DFT results

crystal  symmetry  method  remark  E_f [eV/atom]
ScGe2GaTe5  P3m1  GGA-PBE  doubtful: it includes the strain energy of another functional's geometry  -0.41
GeGa  I-4m2  GGA-PBE  -  0.13
PtAuSn2  P-3m1  BLYP  -  -0.32
HgCaP  P-62m  GGA-PBE  doubtful: it includes the strain energy of another functional's geometry  -0.68
GaFe3  I4/mmm  DFT-LDA  not the ground state  -0.11
Ru4TaTi  F-43m  rSCAN  doubtful: it includes the strain energy of another functional's geometry  -0.11
ordered AlP0.5As0.5  Pmn2_1  PET-OMat-S (machine-learned potential)  -  -0.55
Cd4CCl4  I4/mmm  r²SCAN  -  -0.48
Cr7PtO12  R-3  PBE+U  -  -1.95
AuPt  R-3m  GGA-PBE  -  0.05
Zr2LaKO6  I-42m  r²SCAN  -  -3.53
VS2  P-3m1  PET-MAD-S 1.6 (machine-learned potential)  doubtful: it includes the strain energy of another functional's geometry  -1.00
ordered CdSiS1.5Te1.5  C2/m  r²SCAN+rVV10  doubtful: it includes the strain energy of another functional's geometry  -0.25
NbWSe2Te2  P3m1  MACE-MPA-0 (machine-learned potential)  doubtful: it includes the strain energy of another functional's geometry  -0.45
GeZr2TiO8  C222  GGA-PBEsol  -  -2.91
TaTi  P-3m1  GGA-PBE  doubtful: it includes the strain energy of another functional's geometry  0.17
TaW2HfSi4  Pm  rSCAN  doubtful: it includes the strain energy of another functional's geometry  -0.26
ordered Mo0.5W0.5Te2  P-6m2  rev-vdW-DF2  -  -0.15
Nb2Zr4C3N3  P3m1  TPSS  doubtful: it includes the strain energy of another functional's geometry  -1.26
HfTiN2  P4/mmm  DFT-LDA  -  -2.17
In3Ga3As5Sb  Cm  PET-MAD-S 1.6 (machine-learned potential)  -  -0.35
V4Na2O9  C2/m  PBE+U  -  -2.40
In3SrLiP4  P-43m  MACE-MPA-0 (machine-learned potential)  -  -0.43
ordered KSn0.5Ge0.5Cl3  P4/mmm  PET-MAD-S 1.6 (machine-learned potential)  -  -1.47